Task: estimate the r2SCAN+rVV10+SOC result for a neutral In self-interstitial (In_i) in SnInY4C2 in P-6m2, No. 187 (32-atom supercell).
Answer: density of states within about 0.4 eV of the Fermi level 0.373 states/eV per atom

Task: estimate the DFT-LDA result for a neutral Mg-on-Y antisite (12-fold site) in MgYSn2 in I-42m (32-atom cell).
Answer: density of states within about 0.4 eV of the Fermi level 0.321 states/eV per atom

Task: estimate the vdW-DF2 result for a Hf dopant on a Nb site (Hf_Nb) (site 1 of 2) in Mo4Nb3Ti in Pmmm, No. 47 (16.7% Hf doping) (remark: doubtful).
Answer: density of states within about 0.4 eV of the Fermi level 1.155 states/eV per atom

Task: estimate the r2SCAN meta-GGA result for rutile-type ruthenia.
Answer: density of states within about 0.4 eV of the Fermi level 0.596 states/eV per atom

Task: estimate the optPBE-vdW result for a neutral Al vacancy (V_Al) (site 2 of 3) in Al4Ga3ZnBa2 in P-4m2, No. 115 (30-atom supercell).
Answer: density of states within about 0.4 eV of the Fermi level 0.331 states/eV per atom

Task: estimate the HSE06 hybrid DFT result for a neutral Mg vacancy (V_Mg) (next to 3 Au, 5 Ca and 4 Mg) in GaAu2Mg3Ca2 in Cm, No. 8 (48-atom supercell).
Answer: density of states within about 0.4 eV of the Fermi level 0.407 states/eV per atom

Task: estimate the HSE06 hybrid DFT result for a Zn dopant on an As site (Zn_As) in PtLaAs in P63/mmc, No. 194 (1 of 12 replaced).
Answer: density of states within about 0.4 eV of the Fermi level 0.236 states/eV per atom

Q: What does DFT-LDA give for a neutral vanadium-on-S antisite (site 6 of 6) in VMo3S6Se2 in P3m1, No. 156 (36-atom supercell)?
A: The density of states within about 0.4 eV of the Fermi level is 0.399 states/eV per atom, the spin polarisation near the Fermi level is 2.87 %, the net spin moment of the cell is 5.371 μB and the largest spin moment on one atom is 2.399 μB.

Task: estimate the DFT (PBEsol) result for NiVBaP2 in I-4m2, No. 119.
Answer: density of states within about 0.4 eV of the Fermi level 0.544 states/eV per atom, spin polarisation near the Fermi level 27.33 % and largest spin moment on one atom 0.930 μB

Task: estimate the HISS result for a Co dopant on a Ni site (Co_Ni) (5-fold site) in Ni3PtLa2As4 in C222, No. 21 (1 of 9 replaced).
Answer: density of states within about 0.4 eV of the Fermi level 0.312 states/eV per atom

Q: What does r2SCAN+rVV10 give for a Pt dopant on an Ir site (Pt_Ir) (next to 6 Ir, 4 Mg and 4 Zr) in Ir3Zr2Mg in P4/mmm, No. 123 (1 of 12 replaced)?
A: The density of states within about 0.4 eV of the Fermi level is 0.489 states/eV per atom.

Task: estimate the MS-B86bl result for W3VTa2 in P4/mmm, No. 123.
Answer: density of states within about 0.4 eV of the Fermi level 0.781 states/eV per atom